{"formula": "half-Heusler MgNiSb", "sg": "F4̄3m", "xc": "LDA", "formation enthalpy [eV atom⁻¹]": -0.32}